Simulation summary

MgNb2S4 (100) surface in Pnnm, 11.5 Å film | GGA-PBEsol | E_vac − E_F 4.60 eV
Hf6GaBi2 (10-10) surface in P-62m, 13.1 Å film | HSE | E_vac − E_F 3.75 eV
BaAg2GaSn (100) surface in P4/nmm, 9.5 Å film | r²SCAN | E_vac − E_F 3.52 eV
LaRh4In6 (001) surface in I-42m, 14.9 Å film | BEEF-vdW | E_vac − E_F 4.27 eV
LaNiRhSn2 in P4/nmm, (100) surface, 8.8 Å film | HSE | E_vac − E_F 4.11 eV
Be6NiZn in R-3m, (11-20) surface, 5.5 Å film | SG4 | E_vac − E_F 4.96 eV
Hf2Ni2Ga, film, in (101) orientation,, about 12 Å thick (on the ordered crystal's own axes), with Pt for the outermost Ni | HSE | E_vac − E_F 3.62 eV
YScPd in P-62m, (10-10) surface, 18.3 Å film | r2SCAN+SOC | E_vac − E_F 2.80 eV
Au2Al, film, in (110) orientation,, about 10 Å thick | HSE12s | E_vac − E_F 4.56 eV
In5P4As in R-3m, (11-20) surface, 5.8 Å film | r2SCAN+SOC | E_vac − E_F 4.76 eV
V5Mo (110) surface in C2/m, 11.0 Å film | r²SCAN | E_vac − E_F 3.91 eV
Zr2Co3Al (10-10) surface in P6_3/mmc, 8.7 Å film | DFT-LDA | E_vac − E_F 4.04 eV